DFT results

| Formula | System | Theory | Remark | Result |
|---|---|---|---|---|
| amorphous SiO2 with 4.1 OH per 100 Å² of surface | reaction O-H* + HfCp(NMe2)3 → O-Hf(C5H5)(NMe2)2* + HNMe2 (HfCp(NMe2)3 = (cyclopentadienyl)tris(dimethylamido)hafnium) at a full inhibitor layer of pivalic acid (bound by tBuCOOH + OH* → C5H9O2* + H2O; 2.8 per nm²), less one molecule per cell,, supercell area 1.45 nm², p_gas = 10 Pa | transition-state theory on r2SCAN+rVV10 | not checked against measurements; an unconfirmed saddle; one patch of a glass that a learned potential made; the separated products may be too high; the slab has a lower form; with estimated vibrations | log₁₀ of the net reaction rate per surface site (s⁻¹) at 150 °C, side reactions ignored -3.6; log₁₀ of the net reaction rate per surface site (s⁻¹) at 250 °C, side reactions ignored -3.9; log₁₀ of the net reaction rate per surface site (s⁻¹) at 350 °C, side reactions ignored -4.0 |
| amorphous Al2O3 with 7.2 OH per nm² | reaction O-H* + Mo(PhEt)2 → O-Mo(PhEt)(PhEt·H)* (Mo(PhEt)2 = bis(ethylbenzene)molybdenum) at a full inhibitor layer of ethanol (bound by EtOH + OH* → C2H5O* + H2O; 5.4 per nm²), 1.11 nm² cell, gas at 10 Pa | transition-state theory on rev-vdW-DF2//r2SCAN+rVV10 | not checked against measurements; a spectator ligand has slipped on or left its metal; crowded by its periodic images; from a constrained structure, not a true saddle; one patch of a glass that a learned potential made; the product can fall back, so it assumes a further step that takes 1 s; the slab has a lower form; with estimated vibrations | log₁₀ of the net reaction rate per surface site (s⁻¹) at 150 °C, side reactions ignored -51.3; log₁₀ of the net reaction rate per surface site (s⁻¹) at 250 °C, side reactions ignored -44.6; log₁₀ of the net reaction rate per surface site (s⁻¹) at 350 °C, side reactions ignored -40.0 |
| amorphous Si3N4 with 4.3×10¹⁴ cm⁻² NH2 and 4.3×10¹⁴ cm⁻² NH | reaction N-H* + Ru(tmm)(CO)3 → N-Ru(CO)3(tmm·H)* (Ru(tmm)(CO)3 = tricarbonyl(trimethylenemethane)ruthenium), supercell area 1.16 nm², p_gas = 10 Pa | transition-state theory on optB88-vdW//r2SCAN+rVV10 | r2SCAN+rVV10 missed its lab check on sticking probabilities; its edge-sharing tetrahedra may be unusually reactive; one patch of a glass that a learned potential made; the adsorbed and transition states count from slightly different forms of the surface; the product can fall back, so it assumes a further step that takes 1 s; the reference surface relaxed to a lower form; the saddle may be that of another motion; the slab has a lower form; with estimated vibrations | log₁₀ of the net reaction rate per surface site (s⁻¹) at 150 °C, side reactions ignored -7.6; log₁₀ of the net reaction rate per surface site (s⁻¹) at 250 °C, side reactions ignored -8.7; log₁₀ of the net reaction rate per surface site (s⁻¹) at 350 °C, side reactions ignored -9.5; log₁₀ of the net reaction rate per surface site (s⁻¹) at 450 °C, side reactions ignored -10.0 |
| bare W(110) | reaction [C2H3O2]* + Hf(OtBu)4 → OtBu* + [C2H3O2]Hf(OtBu)3* (Hf(OtBu)4 = tetrakis(tert-butoxo)hafnium) at a full inhibitor layer of acetic acid (bound by AcOH → C2H3O2* + ½ H2; 7.4 per nm²), less one molecule per cell,, 1.48 nm² cell, gas at 10 Pa | transition-state theory on rev-vdW-DF2//r2SCAN+rVV10 | not checked against measurements; from a constrained structure, not a true saddle; the final products' energy is unknown; with estimated vibrations | log₁₀ of the net reaction rate per surface site (s⁻¹) at 150 °C, side reactions ignored -82.3; log₁₀ of the net reaction rate per surface site (s⁻¹) at 250 °C, side reactions ignored -68.0; log₁₀ of the net reaction rate per surface site (s⁻¹) at 350 °C, side reactions ignored -58.2 |
| clean Cu(111) | reaction [C6H4N3]* + Ru(tmm)(CO)3 → [C6H4N3]Ru(tmm)(CO)2* + CO (Ru(tmm)(CO)3 = tricarbonyl(trimethylenemethane)ruthenium) at a full inhibitor layer of benzotriazole (bound by benzotriazole → C6H4N3* + ½ H2; 4.7 per nm²), less one molecule per cell,, supercell area 1.48 nm², p_gas = 10 Pa | transition-state theory on r2SCAN+rVV10 | not checked against measurements; with estimated vibrations | log₁₀ of the net reaction rate per surface site (s⁻¹) at 150 °C, side reactions ignored -17.3; log₁₀ of the net reaction rate per surface site (s⁻¹) at 250 °C, side reactions ignored -14.2; log₁₀ of the net reaction rate per surface site (s⁻¹) at 350 °C, side reactions ignored -12.0 |
| amorphous HfO2 with 6.7 OH per nm² | reaction HfCl4 → HfCl3* + Cl* at a full inhibitor layer of butylamine (bound by BuNH2 + OH* → C4H10N* + H2O; 4.2 per nm²), less one molecule per cell,, 1.19 nm² cell, gas at 10 Pa | transition-state theory on ωB97M-V//r2SCAN+rVV10 | not checked against measurements; an unconfirmed saddle; one patch of a glass that a learned potential made; the product can fall back, so it assumes a further step that takes 1 s; with estimated vibrations | log₁₀ of the net reaction rate per surface site (s⁻¹) at 150 °C, side reactions ignored -4.2; log₁₀ of the net reaction rate per surface site (s⁻¹) at 250 °C, side reactions ignored -3.4; log₁₀ of the net reaction rate per surface site (s⁻¹) at 350 °C, side reactions ignored -2.9 |
| clean TiN(100) | reaction Mo(PhEt)2 → C16H19Mo* + H* (by C-H scission, on the surface's metal atoms; Mo(PhEt)2 = bis(ethylbenzene)molybdenum) at a full inhibitor layer of bis(dimethylamino)dimethylsilane (bound by SiMe2(NMe2)2 → SiC4H12N* + C2H6N*; 1.1 per nm²), less one molecule per cell,, supercell area 1.78 nm², p_gas = 10 Pa | transition-state theory on rev-vdW-DF2//r2SCAN+rVV10 | not checked against measurements; a structure isn't fully relaxed; from a constrained structure, not a true saddle; with estimated vibrations | log₁₀ of the net reaction rate per surface site (s⁻¹) at 150 °C, side reactions ignored -4.4; log₁₀ of the net reaction rate per surface site (s⁻¹) at 250 °C, side reactions ignored -3.9; log₁₀ of the net reaction rate per surface site (s⁻¹) at 350 °C, side reactions ignored -3.6 |
| amorphous Ta2O5 with 4.7 OH per 100 Å² of surface | reaction O-H* + MoO2Cl2 → O-MoO2Cl* + HCl at a full inhibitor layer of butanethiol (bound by BuSH + OH* → C4H9S* + H2O; 3.1 per nm²), less one molecule per cell,, supercell area 1.27 nm², p_gas = 10 Pa | transition-state theory on optB88-vdW//r2SCAN+rVV10 | not checked against measurements; an unconfirmed saddle; one patch of a glass that a learned potential made; the separated products may be too high; the slab has a lower form; with estimated vibrations | log₁₀ of the net reaction rate per surface site (s⁻¹) at 250 °C, side reactions ignored 4.0; log₁₀ of the net reaction rate per surface site (s⁻¹) at 400 °C, side reactions ignored 3.2; log₁₀ of the net reaction rate per surface site (s⁻¹) at 550 °C, side reactions ignored 2.6 |